Simulation summary

* gaseous IrMeF3, name: trifluoro(methyl)iridium: binary-encounter-Bethe (BEB) theory on G0W0 levels//ωB97X-D3(BJ) (remark: not checked against measurements; a ground state's spin is unsure) total electron-impact ionization cross section at 12 eV 0.0574 Å², total electron-impact ionization cross section at 15 eV 0.641 Å², total electron-impact ionization cross section at 20 eV 2.82 Å², total electron-impact ionization cross section at 30 eV 6.55 Å², total electron-impact ionization cross section at 50 eV 10.2 Å², total electron-impact ionization cross section at 70 eV 11.4 Å²
* MgZnSe2 (P-4m2), Al on Zn's site, an ordered alloy, with the pure elements as reservoirs: DFT-HSE06 (remark: not checked against measurements) formation energy with Fermi level in mid gap -0.46 eV, most stable charge with Fermi level in mid gap 1 e, formation energy with Fermi level at valence band top (charge +1) -1.94 eV
* gaseous MoCl(NCMe)2, name: bis(acetonitrile)chloromolybdenum: ωB97M-V//ωB97X-D3(BJ) (remark: not checked against measurements; the ion may have a lower form) adiabatic electron affinity 1.44 eV
* pristine α-Fe2O3(01-12), reaction Fe* + SiF4(g) → [1 Si in Fe's place, with 1 F adsorbed]* + FeF3(g) at a top Fe atom (originally bonded to 5 O), cell area 1.35 nm²: ωB97M-V//r2SCAN+rVV10 (remark: not checked against measurements; a state may be metastable) reaction energy of the conversion 1.96 eV
* unpassivated (010) face of β-Ga2O3, ordered monolayer of the thiol C8H18S (R-SH → RS* + H*, R = octyl, H* on a surface anion), surface density 2.91 molecules per nm², 2 in each cell: rev-vdW-DF2 (remark: not checked against measurements; the uncoated surface has a lower, rebuilt form) reaction energy per molecule (from the uncoated surface and the gas, negative if favourable) -2.82 eV, reaction energy per area (from the uncoated surface and the gas, negative if favourable) -8.2 eV/nm²
* In2O3 (amorphous), In atom (with a share of the trapped electrons; neighbours O at 2.12, 2.19, 2.26, 2.36 and 2.52 Å; nearest metal In at 3.26 Å; 2.86 Å from the defect) at interstitial H (charge -1; as a hydroxyl; nearest metals In at 2.5 Å, In at 2.7 Å, In at 2.9 Å, In at 2.9 Å and In at 3.1 Å): DFT-r2SCAN (remark: not checked against measurements; a learned potential made the glass; the structure isn't a minimum in HSE06; it may ionize in a larger cell; metals trap two of the electrons, and in HSE06 such forms are almost never as stable as charge +1; without the cell's charged background, about 0.2 eV higher per unit of positive charge; with the core hole its sign may differ) initial-state In 1s binding-energy shift (relative to its element's mean in the defect-free film) 0.14 eV, initial-state In 1s binding-energy shift (relative to the same atom without the defect) 0.38 eV
* OH-terminated α-cristobalite SiO2(101) with 4.9 single Si-OH groups per nm², band of the symmetric Hf-O stretch of O bonded to C and Hf (one mode per cell) at the reacting site after the step O-Hf(OMe)3* → O-HfH(OMe)2* + H2C=O (earlier: Hf(OMe)4 monomer binds at O-H and loses OMe as MeOH), simulation cell of 1.6 nm²: r2SCAN+rVV10 (remark: such values missed their lab check in r2SCAN+rVV10; the product may have lower forms; less sure, as it couples to atoms that were held) harmonic wavenumber 494 cm-1
* product complex of the gas-phase protolysis Sc(Me-amd)3 + H2O2 → Sc(Me-amd)2(OOH) + HMe-amd, singlet; HMe-amd: N,N'-dimethylacetamidine, Me-amd: N,N'-dimethylacetamidinate: ωB97X-D3(BJ) entropy at 298 K and 1 bar relative to the separated reactants -185.7 J/(mol K), total Hirshfeld charge on the first reactant's atoms 0.12 e
* NH2 adsorbed on tetragonal SrTiO3(001) with a hydroxylated SrO termination carrying 3.3 OH shared between two Sr atoms and 3.3 lattice OH per square nanometre, coverage 0.83 × 10¹⁴ cm⁻², molecular state: RPBE-D3//r2SCAN+rVV10 (remark: not checked against measurements; the real surface's reconstruction is left out; the surface is metastable, as it has a lower form) adsorption energy (negative if bound) -0.70 eV
* clean (100) surface of MgO following HCl adsorption to a coverage of 8.5 molecules/nm², removal of one surface atom as H2O(g), cell area 1.41 nm²: rev-vdW-DF2//r2SCAN+rVV10 (remark: not checked against measurements; a rebuilt layer, which a real surface needn't reach; an upper bound) removal energy (at the easiest site found, with any ligands taken from the surface) 2.59 eV
* hexagonal MoP (#187), dissolved Ga, rich limits from the elemental reference phases or the onset of spontaneous vacancy formation, neglecting secondary compound phases: DFT-r2SCAN (remark: not checked against measurements) equilibrium activation energy of diffusion as an interstitial, from its most stable site (Mo-rich) 6.20 eV, equilibrium activation energy of diffusion as an interstitial, from its most stable site (P-rich) 4.79 eV
* B_i in amorphous W4N, largest interstitial voids as initial sites, relaxed, arithmetic mean over sites: DFT-r2SCAN (remark: a learned potential made the glass) Bader charge of B (at the easiest hop's saddle) -0.49 e, Bader volume of B (at the easiest hop's saddle) 8.7 Å³, magnetic moment of B (at the easiest hop's saddle) 0 μB, distance from B to its nearest atom (at the easiest hop's saddle) 1.89 Å
* gaseous MoCl3(OtBu), name: (tert-butoxo)trichloromolybdenum: binary-encounter-Bethe (BEB) theory on G0W0 levels//ωB97X-D3(BJ) (remark: not checked against measurements) peak total electron-impact ionization cross section 28.1 Å², electron energy at the peak of the ionization cross section 74 eV
* rock-salt MgO with 6 Be for Mg in 16 formula units, lowest arrangement found, stress-free, space group P1, pseudocubic axes a ≤ b ≤ c: r2SCAN+rVV10 (remark: not checked against measurements; the rock-salt cell is probably only metastable; the rock-salt cell is far from its ideal form; includes local shifts around the defects) mean polar displacement of Mg along c 0.119 Å, ionic polarization from formal charges 32.5 μC/cm²
* (Sb + Li)-doped rutile TiO2 (16-f.u. cell, Ti sites substituted with 3 Sb and 1 Li), most stable configuration found, cell and ions fully relaxed, C2 symmetry, ideal rutile axes (a ≤ b): DFT-PBEsol (remark: the same calculation in r2SCAN+rVV10 missed its lab check; the rutile cell can't hold a distortion that may lower it; its symmetry isn't settled; undoped rutile TiO2 comes out much too soft) soft-mode frequency along a -15 cm-1, soft-mode frequency along b -15 cm-1, soft-mode frequency along c 87 cm-1, soft-mode share of the ionic permittivity along a 0.95, soft-mode share of the ionic permittivity along b 0.96, soft-mode share of the ionic permittivity along c 0.22
* amorphous gallium zinc oxide with an atomic Ga:Zn ratio of 1:2, 13 O atoms (those within 4 Å of the defect) at an O vacancy holding one H (charge +1; as H on metal; the missing O was bonded to 2 Ga and 1 Zn; nearest metals Zn at 1.9 Å, Ga at 2.0 Å, Ga at 2.4 Å, Zn at 3.2 Å and Ga at 3.3 Å): DFT-r2SCAN (remark: not checked against measurements; a learned potential made the glass; without the cell's charged background, about 0.2 eV higher per unit of positive charge) mean initial-state O 1s binding-energy shift (relative to the same atoms without the defect) 0.12 eV
* zinc-blende InP (#216), phosphorus self-interstitial, spin state with total moment 0 μB for defect charge +3 and 1 μB for defect charge +2: DD-r2SCAN (remark: one charge is never the lowest (negative U); one vibration describes it poorly; such barriers missed their lab check, and real ones can be far lower) Marcus capture barrier (electron capture at charge +3) 0.13 eV, classical capture barrier from the configuration-coordinate curves (hole capture at charge +2) 0.11 eV, Marcus capture barrier (hole capture at charge +2) 0.09 eV
* SiH3Cl* dissociation to SiH3* + Cl* on the (110) face of Si-terminated Mo3Si carrying 3.7 PF3 per nm², A = 1.35 nm²: optB88-vdW//rev-vdW-DF2 (remark: not checked against measurements; the layer rearranges into a higher form than its reference, and a lower one may exist) reaction energy (each species adsorbed separately) -0.01 eV
* the gas-phase oxidative addition Ir(EtCp)(CO) + HCl → IrH(EtCp)Cl(CO): ωB97X-D3(BJ) activation entropy at 298 K and 1 bar (from separated reactants, triplet path) -151.3 J/(mol K), zero-point contribution to the activation enthalpy (from separated reactants, triplet path) 2.8 kJ/mol
* zircon (ZrSiO4), substitutional nitrogen on the oxygen site, spin state with total moment 1 μB for defect charge +2 and 0 μB for defect charge +1, metastable form of the defect at charge +2: DD-r2SCAN (remark: one charge is never the lowest (negative U); the same atoms are lower as another defect) mass-weighted displacement ΔQ between the charge states (+2/+1) 2.13 amu^½ Å, largest displacement of an atom between the charge states (+2/+1) 0.22 Å
* HfZrO4 (#7), substitutional nitrogen on the oxygen site, O site, CN = 2 Hf + 2 Zr, ⟨d⟩ = 2.19 Å, M = 1 μB (q = +6) and 0 μB (q = +5): DFT-HSE06 (remark: it has rearranged away from the named sites; one charge is never the lowest (negative U); an unsure charge correction; a lower structure may be missing; from an extrapolated curve; such values missed their lab check) relaxation energy (charge +5, from the geometry of charge +6) 1.27 eV, Huang Rhys factor (charge +5, from the geometry of charge +6) 39
* TiSi (Pnma), I migration by the interstitial mechanism, at rest I takes a site of Si and pushes that atom out, in the fastest direction, along [100]: r2SCAN + harmonic transition-state theory (remark: not checked against measurements; the lowest interstitial has a host atom off its site, which may take a high barrier to reach; in the undisturbed crystal it would dissolve less, bind to vacancies much more strongly and perhaps move faster; the small cell strains the interstitial, raising its energy; the small cell strains the saddle, raising its energy; one saddle of the network is mostly a move of host atoms, with an assumed prefactor; most of the impurity would be trapped at vacancies, so a measured diffusivity would be lower) log10 of the diffusivity in m²/s (100 °C) -34.5, log10 of the diffusivity in m²/s (400 °C) -22.0, log10 of the diffusivity in m²/s (800 °C) -16.4, activation energy of diffusion (Arrhenius slope at 400 °C) 2.06 eV, log10 of the diffusion prefactor D0 in m²/s (400 °C) -6.7
* a rearranged form of amorphous Si3N4 with F and NH, after adsorbing 5.2 HF per nm², 1.16 nm² cell: r2SCAN+rVV10 (remark: a rebuilt layer, which a real surface needn't reach; from a provisional projection; one patch of a glass that a learned potential made) mean F-Si ICOHP (added F bonded to 1 Si) -8.33 eV, mean F-Si bond order ICOBI (added F bonded to 1 Si) 0.61
* hexagonal TaN (#189), interstitial sulfur, energetically most favorable site, S dislodges N and takes its place, 5 Ta and 6 N around S, host N moved off regular sites: DFT-r2SCAN (remark: rough, from a coarse k-mesh) relaxation volume 16.5 Å³
* gas-phase reaction AuMe3(CNMe) → AuMe3 + CNMe, CNMe: methyl isocyanide: a collision-limit estimate on ωB97M-V//PBE0-D3(BJ) (remark: not checked against measurements) log10 of an upper bound on the high-pressure rate constant in s⁻¹ (200 °C) 3.4, log10 of an upper bound on the high-pressure rate constant in s⁻¹ (300 °C) 6.0, log10 of an upper bound on the high-pressure rate constant in s⁻¹ (400 °C) 7.8
* isolated Al adatom on F-passivated Si(111) with one F per top-layer Si atom: transition-state theory on rev-vdW-DF2 with r2SCAN+rVV10's prefactor (remark: the same calculation in r2SCAN+rVV10 missed its lab check on barriers; an idealized termination; only a scale, as the barrier is under 3 kT) rate per path of hopping in the easiest direction (25 °C) 8.2e+11 s⁻¹, rate per path of hopping in the easiest direction (100 °C) 9.8e+11 s⁻¹, rate per path of hopping in the easiest direction (250 °C) 1.2e+12 s⁻¹, rate per path of hopping in the easiest direction (400 °C) 1.3e+12 s⁻¹
* F-terminated diamond(100)-(2×1) with one F per dimer atom, etch step (*C)2CF2 + H(g) → (*C)CHF2 + *C• (H• breaking the C-C back bond; once the site has reacted with 1 F2), cell area 1.01 nm²: ωB97M-V//r2SCAN+rVV10 with a CCSD(T) cluster correction (remark: this method missed its lab check on barriers; semilocal DFT tends to lower or remove radicals' barriers) activation barrier (from the adsorbed state) 1.76 eV, transition-state energy (relative to the separated reactants) 1.75 eV, reverse barrier 3.81 eV, overall barrier (largest rise from any state to a later one) 1.76 eV
* Si2Cl6 on the Si-terminated PtSi(011) surface (axes b < a < c) with a precoverage of 5.7 Cl per nm², A = 1.58 nm²: r2SCAN+rVV10//rev-vdW-DF2 (remark: the same calculation in rev-vdW-DF2 missed its lab check on clean surfaces; the surface itself rearranges) adsorption energy (negative if bound) -0.38 eV, change in adsorption energy from the clean surface (positive if weaker) 0.19 eV
* orthorhombic ZrSi2 (#63), carbon interstitial migration: PBEsol on rescaled r2SCAN geometries (remark: not checked against measurements; the barrier for three-dimensional diffusion is at rougher settings; one hop wasn't confirmed by a DFT saddle, so a barrier may be higher) migration barrier for diffusion in three dimensions (without zero-point energy) 1.53 eV, migration barrier for diffusion in three dimensions (with zero-point energy from r2SCAN) 1.48 eV
* α-Al2O3, substitutional calcium on the aluminum site next to substitutional germanium on the aluminum site, charge 0, atom: O with 2 Al at 1.84 to 1.89 Å, 1 Ge at 1.92 Å and 1 Ca at 2.33 Å, 1.9 Å from the defect: DFT-r2SCAN Bader charge of O (ground state) -1.53 e, change in the Bader charge of O (from the perfect crystal) 0.15 e
* NiSi2 (Fm-3m), randomly placed Pt atoms on Ni sites, 2.9 per 100 lattice sites, or 9% of the Ni sites, atoms at rest, averaged over directions: LDA + Kubo-Greenwood on PBEsol geometries residual resistivity 12.2 μΩ cm, residual resistivity per defect concentration 4.2 μΩ cm per % of sites
* ordinary Si–O bond near the interface between the SiO2 film and the polar surfaces of 4H-SiC (model no. 3), 0.2 Å into the amorphous SiO2 from interface 1, the Si face, (0001), of 4H-SiC against SiO2, total charge 0, reaction: Si-O + H2O → Si-OH + H-O: HISS (remark: one path at one site in one model; a route with other bond changes is lower; an end point may not be fully relaxed; HSE06 and r2SCAN have different tops; not checked against measurements) forward barrier 1.65 eV, reverse barrier 1.88 eV